r2SCAN (VASP) run on AlP (F-43m), Sb on Al's site at the intrinsic stacking fault on (111), charge 0 (remark: not checked against measurements) finished: ΔE_seg (site adjacent to the fault plane, nearest position, negative = segregation favored) = -0.219 eV, change in the fault energy per 1% of sites (of the Al sites, estimated for a dilute random solution) = -4.4 mJ/m²
PBEsol on rescaled r2SCAN geometries (VASP) run on aluminum antimonide (F4̄3m, #216), Cd substituting for Al at an intrinsic stacking fault (ISF) on (111), charge state -1 (remark: not checked against measurements; uncertain by about 0.005 eV from the potential step across the fault) finished: dopant segregation energy at the site closest to the fault plane, taken from the side of the polar fault with the lower dopant energy, negative values meaning segregation is favored = -0.007 eV
HSE06 on r2SCAN geometries run on aluminum nitride (P6₃mc, #186), C solute atom at an Al lattice site near the I1 SF on (0001), charge state +1 (remark: not checked against measurements) finished: dopant segregation energy at the site closest to the fault plane, taken from the side of the polar fault with the lower dopant energy, negative values meaning segregation is favored = 0.140 eV, dopant segregation energy at the most favorable site near the fault, taken from the side of the polar fault with the lower dopant energy, negative values meaning segregation is favored = 0.008 eV
PBEsol on r2SCAN geometries run on tantalum (Im3̄m, #229), Mn replacing Ta at the peak of the γ-surface path for a 1/2[11̄1] displacement on (110) (remark: not checked against measurements; this method finds another magnetic state) finished: ΔE_seg (site adjacent to the fault plane, nearest position, negative = segregation favored) = 0.028 eV
RPBE on r2SCAN geometries run on molybdenum (Im3̄m, #229), Al replacing Mo at the peak of the γ-surface path for a 1/2[111̄] displacement on (112) (remark: not checked against measurements) finished: ΔE_seg (site adjacent to the fault plane, nearest position, negative = segregation favored) = -0.363 eV
r2SCAN run on tungsten (Im3̄m, #229), Zn replacing W at the peak of the γ-surface path for a 1/2[11̄1] displacement on (110) (remark: not checked against measurements; the reference site may not be converged) finished: ΔE_seg (site adjacent to the fault plane, nearest position, negative = segregation favored) = -0.806 eV, change in fault energy per 1% of sites, estimated for a dilute random solid solution = -36.8 mJ/m²
HSE06 on r2SCAN geometries (VASP) run on GaAs (F-43m), Bi on As's site at the coherent twin boundary on (111), a rotation twin, charge 0 (remark: not checked against measurements) finished: ΔE_seg (site adjacent to the fault plane, nearest position, negative = segregation favored) = -0.026 eV
r2SCAN (VASP) run on silicon (Fd3̄m, #227), Ag interstitial at the (111) coherent twin boundary, charge state +1 (remark: not checked against measurements) finished: defect–fault interaction energy at the energetically preferred fault site, negative if attractive = -0.217 eV